Computed values

r²SCAN run on MoSi2-type FeAl₂ finished: atomic volume = 12.7 A^3/atom
PBEsol run on Ag₈Al₇HfTe₁₆ in I4̄ finished: atomic volume = 30.2 A^3/atom